r2SCANh, of the electrons alone, at long wavelengths run on SrGa2O4 [P21/c] finished: refractive index anisotropy (Δn) = 0.036, real part of the refractive index = 1.749
HSE06, on the structure from r2SCAN+U, of the electrons alone, at long wavelengths run on double perovskite Gd2ZnTiO6 finished: refractive index anisotropy (Δn) = 0.043, real part of the refractive index = 2.148
r2SCAN, of the electrons alone, at long wavelengths run on orthorhombic Ba5Ga6O14 [Cmc21, no. 36] finished: refractive index anisotropy (Δn) = 0.017, real part of the refractive index = 1.853
r2SCAN, of the electrons alone, at long wavelengths run on orthorhombic BaMg2Se3 [Immm, no. 71] finished: refractive index anisotropy (Δn) = 0.099, real part of the refractive index = 2.289